Calculated properties

The (100) surface of CaCdF4 (Pmmn) (3.9 Å film) was studied in PBE+D3 (remark: doubtful: it includes the strain energy of another functional's geometry), where its surface formation energy equals 0.6 J/m^2.